Computed values

We ran HSE on N on Si's site with added H near the interface of nitrided SiO2 on 4H-SiC(11-20) (2.3 Å from interface 1, 4H-SiC side) (remark: one site in one model; shallow levels aren't counted; the passivant doesn't stay bonded at the defect; includes a wider rearrangement of the stack; its depth differs with its charge) and found that its stable charge state q at E$_F$ = E$_V$ (4H-SiC) is 2 e and its most stable charge state when E$_F$ lies at the CBM of 4H-SiC is 0.00 e.